{"formula": "RbPaSe3", "sg": "R-3m", "xc": "r2SCAN+rVV10", "magnetization M [μB per atom]": 0.0}
{"formula": "CoMnS2", "sg": "P-4m2", "xc": "r2SCAN+rVV10", "E_f [eV/atom]": -0.8}